{"formula": "Pb-doped InGaZnO4 (R3m, 25% of In sites substituted, 3.1×10²¹ cm⁻³)", "case": "crystalline, Ga and Zn in distinct layers, ordered neutral dopants, lattice constants fixed at pristine r2SCAN values, SOC neglected", "xc": "HSE06 on r²SCAN geometries", "remark": "not checked against measurements", "calculated intrinsic band gap of the host material [eV]": 2.996}
{"formula": "Hf0.5Zr0.5O2:(Sc,H) in the polar Pca2₁ phase, 6.25% cation-site Sc and 3.12% anion-site H", "case": "zero external stress, one Hf15Zr15Sc2O62H2 SQS supercell, one domain, index 1 for the long axis and 3 for the polar axis, pointing along P relative to fluorite", "xc": "r²SCAN", "remark": "not checked against measurements", "piezoelectric strain constant d33 [pm/V]": -1.4, "piezoelectric strain constant d31 [pm/V]": -3.4, "piezoelectric strain constant d32 [pm/V]": -2.4, "piezoelectric strain constant d15 [pm/V]": -3.3, "piezoelectric strain constant d24 [pm/V]": 6.8, "d33,f piezo coefficient of a clamped thin film (c-axis direction) [pm/V]": -3.07}
{"formula": "Si2N2O", "sg": "Cmc21", "case": "Cr on Si's site, charge +1, spin 1/2, about C1 symmetry, nucleus: N with 1 Cr at 1.75 Å and 2 Si at 1.77 Å, 1.75 Å from the atom with the most spin", "xc": "HSE", "a_iso(¹⁴N) [MHz]": -11.5, "dipolar hyperfine coupling T of ¹⁴N (A∥ = A_iso + 2T) [MHz]": -5.70, "C_Q(¹⁴N) [MHz]": 0.44, "quadrupole asymmetry parameter": 0.35, "N↑ − N↓ in the atom's Voronoi cell [electrons]": -0.100, "atomic s spin population ρ_s (PAW sphere) [electrons]": -0.005}
{"formula": "hydroxylated β-Ga2O3(010) with 5.8 terminal and 5.8 bridging OH/nm²", "case": "reaction O-InCl2* + H2O → O-InCl(OH)* + HCl (co-reactant's ligand exchange; following O-H* + InCl3 → O-InCl2* + HCl; the grafted In is bonded to one O and two OH of the surface), surface supercell of 1.37 nm²", "xc": "r²SCAN+rVV10", "remark": "not checked against measurements", "binding energy before reaction (negative if bound) [eV]": -0.91, "energy of the separated products relative to the separated reactants [eV]": 0.38, "energy of the adsorbed products relative to the separated reactants, before desorption [eV]": 0.01, "energy required to desorb the gaseous product [eV]": 0.37}
{"formula": "amorphous ternary oxide containing indium and gallium in a mole ratio of 1 to 1", "case": "O atom (of a hydroxyl; neighbours Ga at 2.09 Å (which has 4 O), In at 2.40 Å (6 O), In at 2.40 Å (6 O); H at 0.973 Å; 0.97 Å from the defect) at interstitial H (charge -1; as a hydroxyl; nearest metals Ga at 2.6 Å, In at 2.6 Å, In at 2.6 Å, Ga at 3.1 Å and In at 3.2 Å)", "xc": "LAK on r²SCAN geometries", "remark": "such values missed their lab check; a learned potential made the glass; it may ionize in a larger cell; metals trap two of the electrons, and in HSE06 such forms are almost never as stable as charge +1; includes a lasting rearrangement of the glass", "oxygen-17 quadrupolar coupling C_Q [MHz]": -6.51, "η (EFG)": 0.13}
{"formula": "an O vacancy with added F near the interface of amorphous ZrO2 on amorphous SiO2", "case": "0.3 Å into the amorphous ZrO2 from interface 1", "xc": "HSE", "remark": "one site in one model; this method missed its lab check", "isotropic 91Zr hyperfine splitting constant of the atom bearing the most spin density, in the 0 charge state [MHz]": 76.4}
{"formula": "zincite (zinc(II) oxide)", "case": "Ag_{Zn}-Ga_{Zn} pair, charge +1, spin 1/2, about C1 symmetry, nucleus: Ag with 4 O at 2.08 to 2.43 Å, part of the defect and with the most spin", "xc": "HSE", "remark": "transition-metal guests' couplings missed their lab check; the orbital term is left out, and may be large", "weakest principal component of the silver-107 hyperfine interaction [MHz]": 46.2, "¹⁰⁷Ag A-tensor principal component (second largest in magnitude) [MHz]": 60.2, "¹⁰⁷Ag HFC tensor eigenvalue with the largest absolute value [MHz]": 137, "A_iso core-polarization term for ¹⁰⁷Ag [MHz]": 16.5}
{"formula": "shorted capacitor of tetragonal (P4mm) BaTiO3 (001) on SrO-ended SrRuO3(001) and under SrO-ended SrMoO3(001)", "case": "17 cation planes thick, ending in TiO2, cubic perovskite SrRuO3 and cubic perovskite SrMoO3 strained to fit the film, abrupt single-domain model, polarized away from the top interface, reached by spontaneous reversal from the opposite polarity", "xc": "spin-polarized r²SCAN+rVV10 on geometries relaxed without spin", "remark": "the same calculation in HSE06 missed its lab check; sensitive to the k-mesh; sensitive to spin; a band edge is near the Fermi level in r2SCAN+rVV10, so carriers may spill into the film", "E_C − E_F at the interface that the polarisation points away from [eV]": 0.28, "Schottky barrier for electrons Φ_Bn (P toward the contact) [eV]": 0.03, "E_F − E_V at the interface that the polarisation points away from [eV]": 1.95, "Schottky barrier for holes Φ_Bp (P toward the contact) [eV]": 2.19}
{"formula": "amorphous In-Ga-Zn oxide (In:Ga:Zn = 3:1:1)", "case": "O atom (bonded to 1 In, 1 Ga and 1 Zn; 3.50 Å from the defect) at an O vacancy holding one H (charge -1; as H on metal; the missing O was bonded to 2 In and 2 Zn; nearest metals Zn at 1.7 Å, Zn at 1.9 Å, In at 2.4 Å, Zn at 2.5 Å and Ga at 3.2 Å)", "xc": "r²SCAN", "remark": "such values missed their lab check; a learned potential made the glass; it may ionize in a larger cell; metals trap two of the electrons, and in HSE06 such forms are almost never as stable as charge +1; includes a lasting rearrangement of the glass", "oxygen-17 quadrupolar coupling C_Q [MHz]": 4.42, "η (EFG)": 0.31}
{"formula": "rock salt magnesia", "case": "Li_{Mg}-Li_{Mg} pair, charge 0, spin 1, about D2h symmetry, nucleus: Mg with 6 O at 2.07 to 2.12 Å, 2.12 Å from the atom with the most spin, mean of 4 alike", "xc": "r²SCAN on HSE06 geometries", "remark": "HSE06, which gave the structure, may spread the hole too far; the isotropic part lacks core polarization", "isotropic part of the ²⁵Mg hyperfine tensor [MHz]": 1.20, "anisotropic ²⁵Mg hyperfine coupling constant b (A∥ = a + 2b) [MHz]": -0.06}
{"formula": "amorphous In-Ga-Zn oxide (In:Ga:Zn = 2:3:1)", "case": "O atom (bonded to 2 Ga and 1 Zn; 2.86 Å from the defect) at an O vacancy holding one H (charge +1; as H on metal; the missing O was bonded to 2 In and 2 Ga; nearest metals Ga at 1.9 Å, In at 2.3 Å, Ga at 2.5 Å, In at 2.8 Å and Ga at 3.6 Å)", "xc": "r²SCAN", "remark": "not checked against measurements; a learned potential made the glass; without the cell's charged background, about 0.2 eV higher per unit of positive charge; with the core hole its sign may differ", "initial-state O 1s binding energy relative to the average for oxygen in the defect-free film [eV]": 0.02, "initial-state contribution to the O 1s binding energy shift, referenced to the same atom with no defect present [eV]": 0.00}
{"formula": "amorphous In-Ga-Zn oxide (In:Ga:Zn = 1:4:1)", "case": "O atom (bonded to 3 Ga; 3.75 Å from the defect) at an O vacancy holding one H (charge +1; as H on metal; the missing O was bonded to 2 Ga; nearest metals Ga at 1.8 Å, Ga at 2.4 Å, Zn at 2.7 Å, Ga at 2.9 Å and Zn at 3.0 Å)", "xc": "r²SCAN", "remark": "not checked against measurements; a learned potential made the glass; without the cell's charged background, about 0.2 eV higher per unit of positive charge; with the core hole its sign may differ", "initial-state O 1s binding energy relative to the average for oxygen in the defect-free film [eV]": 0.19, "initial-state contribution to the O 1s binding energy shift, referenced to the same atom with no defect present [eV]": 0.18}
{"formula": "Si(100)-(2×1):H surface (one H per dimer atom) after substitution of I for H at 6.8 sites/nm²", "case": "recoil ejection of I from the surface, single recoil event of 3.732 eV, outermost I knocked outward at 0° to the surface normal, 1 I-Si bond to the substrate, 1.18 nm² supercell at 0 K", "xc": "r²SCAN molecular dynamics", "pull-back force on I at 23.62 fs [eV/Å]": 1.83, "pull-back force on I at 47.47 fs [eV/Å]": 1.85, "pull-back force on I at 79.26 fs [eV/Å]": 1.56, "pull-back force on I at 122.98 fs [eV/Å]": 0.58, "pull-back force on I at 174.65 fs [eV/Å]": 0.22}
{"formula": "amorphous ternary oxide containing gallium and zinc in a mole ratio of 5 to 1", "case": "O atom (neighbours Ga at 1.88 Å (which has 4 O), Ga at 1.89 Å (4 O), Ga at 1.91 Å (4 O)), defect-free quenched configuration #5, spectral broadening 1 eV, measured ZnO peak used as the energy calibration standard", "xc": "LAK with a full core hole on r²SCAN geometries", "remark": "not checked against measurements; a learned potential made the glass", "O K-edge σ_abs at peak 1 of 3 [Mb]": 1.59, "O K-edge XAS peak cross-section (peak 2 of 3) [Mb]": 0.82, "O K-edge XANES intensity at the top of peak 3 of 3 (as a cross section) [Mb]": 0.34}
{"formula": "In2O3 with an amorphous structure", "case": "In atom (bonded to 5 O; 3.18 Å from the defect) at interstitial H (charge +1; as a hydroxyl; nearest metals In at 2.6 Å, In at 2.7 Å, In at 2.8 Å, In at 2.9 Å and In at 2.9 Å)", "xc": "r²SCAN", "remark": "such values missed their lab check, which had only other elements; a learned potential made the glass", "indium-115 quadrupolar coupling C_Q [MHz]": -313, "η (EFG)": 0.52}
{"formula": "low-density a-InGaZnO4 (ρ = 5.24 g/cm³)", "case": "O atom (bonded to 1 In and 3 Zn; 2.81 Å from the defect) at an O vacancy with one H 2.1 Å away (charge -1; as H on metal; the missing O was bonded to 2 Ga and 1 Zn; the metals nearest to the vacant site are Ga at 1.4 Å, Ga at 1.4 Å, Zn at 1.9 Å, Ga at 3.8 Å and In at 3.8 Å)", "xc": "LAK on r²SCAN geometries", "remark": "such values missed their lab check; a learned potential made the glass; metals trap two of the electrons, and in HSE06 such forms are almost never as stable as charge +1", "oxygen-17 quadrupolar coupling C_Q [MHz]": -0.91}